First-principles data

dissociative electron capture by gaseous WClBr4 to give WBr4 + Cl⁻ by B2GP-PLYP-D3(BJ)//ωB97X-D3(BJ) (remark: not checked against measurements) -> thermodynamic energy threshold E_thr at 0 K -0.69 eV
the aqueous cleavage of the Si-Ge bond of SiH2(GeH3)-GeH3 (a cluster model of SiGe) by HF2⁻, 3 further explicit waters, etchant at 1 mol/L, associative path by r²SCAN-D4/SMD//B3LYP-D4 (remark: this method missed its lab check; rough, as its top isn't a saddle; ωB97M-V's barriers for Ge and SiGe are far above those from measured etch rates) -> Gibbs energy of activation at 25 °C taken as the largest increase from the reactants or any preceding minimum 78.6 kJ mol⁻¹, common logarithm of the transition-state theory (TST) rate per bond per second in 1 molar etchant at 25 °C -1.0